DFT results

With r2SCAN+U, we obtain for Ba2NiTcO6 (barium nickel technetium oxide) (R-3m) (remark: the magnetic order is undecided) a largest local moment of 1.68 μB, a volume magnetization μ0M of 0.26 T and an energy of the lowest non-ferromagnetic order relative to the ferromagnetic state of 0.0 meV per magnetic atom.